First-principles data

When CuAu-ordered AsGa2P is calculated with r2SCAN + SOC, the electrical conductivity per relaxation time σ/τ of the undoped material at 900 K is 0.00090 ×10¹⁸ per Ω m s.
When AgBaBi in P63/mmc, hexagonal is calculated with r2SCAN + SOC (remark: The undoped crystal's own electrons and holes change the coefficient by 10 μV/K or more up to 10¹⁹ per cm³ at 300 K, up to 10¹⁹ at 600 K and up to 10²⁰ at 900 K, and the second set's often at heavier doping and lower temperature too. Those values, of which some even have their sign reversed, hang on the overlap, and on giving electrons and holes the same relaxation time. r2SCAN can close a real gap), the a-axis electrical conductivity per relaxation time σ/τ of the undoped material at 300 K is 2.9 ×10¹⁸ per Ω m s, the a-axis electrical conductivity per relaxation time σ/τ of the undoped material at 600 K is 6.7 ×10¹⁸ per Ω m s, the a-axis electrical conductivity per relaxation time σ/τ of the undoped material at 900 K is 11 ×10¹⁸ per Ω m s, the intrinsic c-axis conductivity per unit relaxation time (σc/τ) at T = 300 K is 0.71 ×10¹⁸ per Ω m s, the intrinsic c-axis conductivity per unit relaxation time (σc/τ) at T = 600 K is 1.5 ×10¹⁸ per Ω m s and the intrinsic c-axis conductivity per unit relaxation time (σc/τ) at T = 900 K is 2.5 ×10¹⁸ per Ω m s.
When HfPtGe in Pnma is calculated with HSE06 + SOC, the intrinsic c-axis conductivity per unit relaxation time (σc/τ) at T = 300 K is 7.2 ×10¹⁸ per Ω m s, the intrinsic c-axis conductivity per unit relaxation time (σc/τ) at T = 600 K is 12 ×10¹⁸ per Ω m s and the intrinsic c-axis conductivity per unit relaxation time (σc/τ) at T = 900 K is 18 ×10¹⁸ per Ω m s.
When Cd5O6Zn in C2/m, monoclinic is calculated with r2SCAN + SOC (remark: The undoped crystal's own electrons and holes change the coefficient by 10 μV/K or more up to 10¹⁹ per cm³ at 300 K, up to 10²⁰ at 600 K and up to 10²⁰ at 900 K, and the second set's often at heavier doping and lower temperature too. Those values, of which some even have their sign reversed, hang on the gap, and on giving electrons and holes the same relaxation time. r2SCAN usually makes a gap too narrow. HSE06 gives these bands a gap of 1.02 eV), the electrical conductivity per relaxation time σ/τ of the undoped material at 300 K is 0.096 ×10¹⁸ per Ω m s, the electrical conductivity per relaxation time σ/τ of the undoped material at 600 K is 1.5 ×10¹⁸ per Ω m s and the electrical conductivity per relaxation time σ/τ of the undoped material at 900 K is 4.3 ×10¹⁸ per Ω m s.
When InSeTe2 in P21/m, monoclinic is calculated with r2SCAN + SOC (remark: The undoped crystal's own electrons and holes change the coefficient by 10 μV/K or more up to 10²¹ per cm³ at 300 K, up to 10²¹ at 600 K and up to 10²¹ at 900 K, and the second set's often at heavier doping and lower temperature too. Those values, of which some even have their sign reversed, hang on the overlap, and on giving electrons and holes the same relaxation time. r2SCAN can close a real gap), the intrinsic σ/τ along the most conductive axis at 300 K is 1200 ×10¹⁸ per Ω m s, the intrinsic σ/τ along the most conductive axis at 600 K is 1100 ×10¹⁸ per Ω m s, the intrinsic σ/τ along the most conductive axis at 900 K is 1100 ×10¹⁸ per Ω m s, the undoped electrical conductivity over relaxation time along the second principal axis at 300 K is 1100 ×10¹⁸ per Ω m s, the undoped electrical conductivity over relaxation time along the second principal axis at 600 K is 1000 ×10¹⁸ per Ω m s and the undoped electrical conductivity over relaxation time along the second principal axis at 900 K is 1000 ×10¹⁸ per Ω m s.
We ran HSE06 + SOC on Mo3Se6Te2W in P3m1, trigonal and found that its a-axis electrical conductivity per relaxation time σ/τ of the undoped material at 600 K is 0.0050 ×10¹⁸ per Ω m s and its a-axis electrical conductivity per relaxation time σ/τ of the undoped material at 900 K is 0.11 ×10¹⁸ per Ω m s.
We ran r2SCAN + SOC on palladium selenite in C2/m, monoclinic (remark: The undoped crystal's own electrons and holes change the coefficient by 10 μV/K or more up to 10¹⁸ per cm³ at 600 K and up to 10¹⁹ at 900 K, and the second set's often at heavier doping and lower temperature too. Those values, of which some even have their sign reversed, hang on the gap, and on giving electrons and holes the same relaxation time. r2SCAN usually makes a gap too narrow. HSE06 gives these bands a gap of 2.18 eV) and found that its intrinsic σ/τ along the most conductive axis at 600 K is 0.017 ×10¹⁸ per Ω m s, its intrinsic σ/τ along the most conductive axis at 900 K is 0.28 ×10¹⁸ per Ω m s, its undoped electrical conductivity over relaxation time along the second principal axis at 600 K is 0.014 ×10¹⁸ per Ω m s, its undoped electrical conductivity over relaxation time along the second principal axis at 900 K is 0.23 ×10¹⁸ per Ω m s, its σ3/τ (undoped, 600 K) is 0.0017 ×10¹⁸ per Ω m s and its σ3/τ (undoped, 900 K) is 0.025 ×10¹⁸ per Ω m s.
When AlCu2InS4 in I-42m, tetragonal is calculated with HSE06 + SOC, the electrical conductivity per relaxation time σ/τ of the undoped material at 900 K is 0.00012 ×10¹⁸ per Ω m s.
When Ba4BiOSb in I4mm, tetragonal is calculated with r2SCAN + SOC (remark: The undoped crystal's own electrons and holes change the coefficient by 10 μV/K or more up to 10¹⁹ per cm³ at 900 K, and the second set's often at heavier doping and lower temperature too. Those values hang on the gap, and on giving electrons and holes the same relaxation time. r2SCAN usually makes a gap too narrow. HSE06 gives these bands a gap of 0.70 eV), the a-axis electrical conductivity per relaxation time σ/τ of the undoped material at 300 K is 3.6e-05 ×10¹⁸ per Ω m s, the a-axis electrical conductivity per relaxation time σ/τ of the undoped material at 600 K is 0.019 ×10¹⁸ per Ω m s, the a-axis electrical conductivity per relaxation time σ/τ of the undoped material at 900 K is 0.20 ×10¹⁸ per Ω m s, the intrinsic c-axis conductivity per unit relaxation time (σc/τ) at T = 300 K is 5.2e-06 ×10¹⁸ per Ω m s, the intrinsic c-axis conductivity per unit relaxation time (σc/τ) at T = 600 K is 0.0028 ×10¹⁸ per Ω m s and the intrinsic c-axis conductivity per unit relaxation time (σc/τ) at T = 900 K is 0.028 ×10¹⁸ per Ω m s.
When AsSb3Te6 in P21/m, monoclinic is calculated with HSE06 + SOC, the intrinsic σ/τ along the most conductive axis at 300 K is 0.029 ×10¹⁸ per Ω m s, the intrinsic σ/τ along the most conductive axis at 600 K is 1.0 ×10¹⁸ per Ω m s, the intrinsic σ/τ along the most conductive axis at 900 K is 3.6 ×10¹⁸ per Ω m s, the undoped electrical conductivity over relaxation time along the second principal axis at 300 K is 0.014 ×10¹⁸ per Ω m s, the undoped electrical conductivity over relaxation time along the second principal axis at 600 K is 0.44 ×10¹⁸ per Ω m s and the undoped electrical conductivity over relaxation time along the second principal axis at 900 K is 1.4 ×10¹⁸ per Ω m s.
We ran r2SCAN + SOC on calcium digermanide in P-3m1, trigonal (remark: The undoped crystal's own electrons and holes change the coefficient by 10 μV/K or more up to 10²⁰ per cm³ at 300 K, up to 10²⁰ at 600 K and up to 10²⁰ at 900 K, and the second set's often at heavier doping and lower temperature too. Those values, of which some even have their sign reversed, hang on the overlap, and on giving electrons and holes the same relaxation time. r2SCAN can close a real gap. HSE06 gives these bands no gap) and found that its a-axis electrical conductivity per relaxation time σ/τ of the undoped material at 300 K is 46 ×10¹⁸ per Ω m s, its a-axis electrical conductivity per relaxation time σ/τ of the undoped material at 600 K is 46 ×10¹⁸ per Ω m s and its a-axis electrical conductivity per relaxation time σ/τ of the undoped material at 900 K is 48 ×10¹⁸ per Ω m s.
We ran HSE06 + SOC on SbScTe3 in Pnma, orthorhombic and found that its electrical conductivity per relaxation time σ/τ of the undoped material at 600 K is 0.00069 ×10¹⁸ per Ω m s and its electrical conductivity per relaxation time σ/τ of the undoped material at 900 K is 0.024 ×10¹⁸ per Ω m s.
When Nb3S5 in P1, triclinic is calculated with r2SCAN + SOC (remark: The undoped crystal's own electrons and holes change the coefficient by 10 μV/K or more up to 10²⁰ per cm³ at 300 K, up to 10²⁰ at 600 K and up to 10²⁰ at 900 K, and the second set's often at heavier doping and lower temperature too. Those values hang on the overlap, and on giving electrons and holes the same relaxation time. r2SCAN can close a real gap. HSE06 gives these bands no gap), the σ3/τ (undoped, 300 K) is 2.2 ×10¹⁸ per Ω m s, the σ3/τ (undoped, 600 K) is 4.3 ×10¹⁸ per Ω m s and the σ3/τ (undoped, 900 K) is 6.5 ×10¹⁸ per Ω m s.
We ran HSE06 + SOC on Ag2CdS3SeSn in Cm, monoclinic and found that its intrinsic σ/τ along the most conductive axis at 600 K is 7.9e-05 ×10¹⁸ per Ω m s, its intrinsic σ/τ along the most conductive axis at 900 K is 0.0061 ×10¹⁸ per Ω m s, its undoped electrical conductivity over relaxation time along the second principal axis at 600 K is 6.4e-05 ×10¹⁸ per Ω m s, its undoped electrical conductivity over relaxation time along the second principal axis at 900 K is 0.0053 ×10¹⁸ per Ω m s, its σ3/τ (undoped, 600 K) is 6.3e-05 ×10¹⁸ per Ω m s and its σ3/τ (undoped, 900 K) is 0.0051 ×10¹⁸ per Ω m s.
When Ga3InSb4 in P-43m, cubic is calculated with r2SCAN + SOC (remark: The undoped crystal's own electrons and holes change the coefficient by 10 μV/K or more up to 10¹⁹ per cm³ at 300 K, up to 10¹⁹ at 600 K and up to 10¹⁹ at 900 K, and the second set's often at heavier doping and lower temperature too. Those values, of which some even have their sign reversed, hang on the gap, and on giving electrons and holes the same relaxation time. r2SCAN can close a real gap), the electrical conductivity per relaxation time σ/τ of the undoped material at 300 K is 0.31 ×10¹⁸ per Ω m s, the electrical conductivity per relaxation time σ/τ of the undoped material at 600 K is 0.81 ×10¹⁸ per Ω m s and the electrical conductivity per relaxation time σ/τ of the undoped material at 900 K is 1.9 ×10¹⁸ per Ω m s.
We ran r2SCAN + SOC on chalcopyrite magnesium germanium arsenide and found that its electrical conductivity per relaxation time σ/τ of the undoped material at 600 K is 2.8e-05 ×10¹⁸ per Ω m s and its electrical conductivity per relaxation time σ/τ of the undoped material at 900 K is 0.0029 ×10¹⁸ per Ω m s.
We ran r2SCAN + SOC on N6Sc5Y in C2/m, monoclinic (remark: The undoped crystal's own electrons and holes change the coefficient by 10 μV/K or more up to 10¹⁹ per cm³ at 600 K and up to 10²⁰ at 900 K, and the second set's often at heavier doping and lower temperature too. Those values, of which some even have their sign reversed, hang on the gap, and on giving electrons and holes the same relaxation time. r2SCAN usually makes a gap too narrow. HSE06 gives these bands a gap of 0.94 eV) and found that its intrinsic σ/τ along the most conductive axis at 300 K is 0.0021 ×10¹⁸ per Ω m s, its intrinsic σ/τ along the most conductive axis at 600 K is 0.24 ×10¹⁸ per Ω m s, its intrinsic σ/τ along the most conductive axis at 900 K is 1.5 ×10¹⁸ per Ω m s, its undoped electrical conductivity over relaxation time along the second principal axis at 300 K is 0.0021 ×10¹⁸ per Ω m s, its undoped electrical conductivity over relaxation time along the second principal axis at 600 K is 0.23 ×10¹⁸ per Ω m s and its undoped electrical conductivity over relaxation time along the second principal axis at 900 K is 1.4 ×10¹⁸ per Ω m s.
When bismuth sulfide in R-3m, rhombohedral is calculated with r2SCAN + SOC (remark: The undoped crystal's own electrons and holes change the coefficient by 10 μV/K or more up to 10¹⁹ per cm³ at 600 K and up to 10²⁰ at 900 K, and the second set's often at heavier doping and lower temperature too. Those values, of which some even have their sign reversed, hang on the gap, and on giving electrons and holes the same relaxation time. r2SCAN usually makes a gap too narrow. HSE06 gives these bands a gap of 0.61 eV), the a-axis electrical conductivity per relaxation time σ/τ of the undoped material at 300 K is 0.00088 ×10¹⁸ per Ω m s, the a-axis electrical conductivity per relaxation time σ/τ of the undoped material at 600 K is 0.14 ×10¹⁸ per Ω m s, the a-axis electrical conductivity per relaxation time σ/τ of the undoped material at 900 K is 1.0 ×10¹⁸ per Ω m s, the intrinsic c-axis conductivity per unit relaxation time (σc/τ) at T = 300 K is 0.00022 ×10¹⁸ per Ω m s, the intrinsic c-axis conductivity per unit relaxation time (σc/τ) at T = 600 K is 0.033 ×10¹⁸ per Ω m s and the intrinsic c-axis conductivity per unit relaxation time (σc/τ) at T = 900 K is 0.24 ×10¹⁸ per Ω m s.
When Ag3SF in R3 is calculated with r2SCAN + SOC (remark: The undoped crystal's own electrons and holes change the coefficient by 10 μV/K or more up to 10¹⁸ per cm³ at 600 K and up to 10¹⁹ at 900 K, and the second set's often at heavier doping and lower temperature too. Those values, of which some even have their sign reversed, hang on the gap, and on giving electrons and holes the same relaxation time. r2SCAN usually makes a gap too narrow. HSE06 gives these bands a gap of 1.43 eV), the electrical conductivity per relaxation time σ/τ of the undoped material at 600 K is 0.012 ×10¹⁸ per Ω m s and the electrical conductivity per relaxation time σ/τ of the undoped material at 900 K is 0.18 ×10¹⁸ per Ω m s.
We ran r2SCAN + SOC on RhSnTe in P21/c, monoclinic (remark: The undoped crystal's own electrons and holes change the coefficient by 10 μV/K or more up to 10¹⁸ per cm³ at 300 K, up to 10¹⁹ at 600 K and up to 10²⁰ at 900 K, and the second set's often at heavier doping and lower temperature too. Those values hang on the gap, and on giving electrons and holes the same relaxation time. r2SCAN usually makes a gap too narrow. HSE06 gives these bands a gap of 0.49 eV) and found that its electrical conductivity per relaxation time σ/τ of the undoped material at 300 K is 0.018 ×10¹⁸ per Ω m s, its electrical conductivity per relaxation time σ/τ of the undoped material at 600 K is 0.57 ×10¹⁸ per Ω m s and its electrical conductivity per relaxation time σ/τ of the undoped material at 900 K is 2.7 ×10¹⁸ per Ω m s.
When Ag2Se3Si in Cmc21, orthorhombic is calculated with HSE06 + SOC, the a-axis electrical conductivity per relaxation time σ/τ of the undoped material at 900 K is 0.00049 ×10¹⁸ per Ω m s, the intrinsic electrical conductivity in the b direction divided by the relaxation time at 900 K is 0.00042 ×10¹⁸ per Ω m s and the intrinsic c-axis conductivity per unit relaxation time (σc/τ) at T = 900 K is 0.00070 ×10¹⁸ per Ω m s.
When HfSe4Ti in P2/m, monoclinic is calculated with r2SCAN + SOC (remark: The undoped crystal's own electrons and holes change the coefficient by 10 μV/K or more up to 10¹⁹ per cm³ at 300 K, up to 10²⁰ at 600 K and up to 10²⁰ at 900 K, and the second set's often at heavier doping and lower temperature too. Those values hang on the overlap, and on giving electrons and holes the same relaxation time. r2SCAN can close a real gap. HSE06 gives these bands a gap of 0.27 eV), the intrinsic σ/τ along the most conductive axis at 300 K is 7.0 ×10¹⁸ per Ω m s, the intrinsic σ/τ along the most conductive axis at 600 K is 14 ×10¹⁸ per Ω m s, the intrinsic σ/τ along the most conductive axis at 900 K is 23 ×10¹⁸ per Ω m s, the undoped electrical conductivity over relaxation time along the second principal axis at 300 K is 6.1 ×10¹⁸ per Ω m s, the undoped electrical conductivity over relaxation time along the second principal axis at 600 K is 12 ×10¹⁸ per Ω m s and the undoped electrical conductivity over relaxation time along the second principal axis at 900 K is 20 ×10¹⁸ per Ω m s.
We ran HSE06 + SOC on InS in R-3m and found that its a-axis electrical conductivity per relaxation time σ/τ of the undoped material at 900 K is 0.00016 ×10¹⁸ per Ω m s and its intrinsic c-axis conductivity per unit relaxation time (σc/τ) at T = 900 K is 0.00031 ×10¹⁸ per Ω m s.
When AgBiSnS3 in P21/m is calculated with r2SCAN + SOC (remark: The undoped crystal's own electrons and holes change the coefficient by 10 μV/K or more up to 10¹⁸ per cm³ at 900 K, and the second set's often at heavier doping and lower temperature too. Those values hang on the gap, and on giving electrons and holes the same relaxation time. r2SCAN usually makes a gap too narrow. HSE06 gives these bands a gap of 1.23 eV), the intrinsic σ/τ along the most conductive axis at 600 K is 0.0016 ×10¹⁸ per Ω m s, the intrinsic σ/τ along the most conductive axis at 900 K is 0.057 ×10¹⁸ per Ω m s, the undoped electrical conductivity over relaxation time along the second principal axis at 600 K is 0.0013 ×10¹⁸ per Ω m s, the undoped electrical conductivity over relaxation time along the second principal axis at 900 K is 0.047 ×10¹⁸ per Ω m s, the σ3/τ (undoped, 600 K) is 0.00045 ×10¹⁸ per Ω m s and the σ3/τ (undoped, 900 K) is 0.018 ×10¹⁸ per Ω m s.